Simulation summary

crystal	symmetry	system	functional	result
NiCuIn2	C2/m	-	PET-OMat-S (machine-learned potential)	mean atomic volume 18.2 Å³ per atom
CdI2-type PtSe2	-	+2.4% biaxial strain in the (0001) plane	PBE+D3(BJ)	density of states within about 0.2 eV of the Fermi energy 0.253 states/eV per atom; energy relative to the unstrained structure 13.02 meV atom⁻¹; average in-plane normal stress (+ tensile, − compressive) 4.434 GPa